| Compound | Case | Functional | Remark | Long-range diffusion barrier relative to the most stable site, q = +1 [eV] |
|---|---|---|---|---|
| interstitial H in amorphous In-Sn-Zn oxide (In:Sn:Zn = 4:1:1) | 150-atom sample no. 6 | DD-PBE0 | a learned potential made the glass; the activation energy is too high, to judge by measurements on In-Ga-Zn oxides | 1.59 |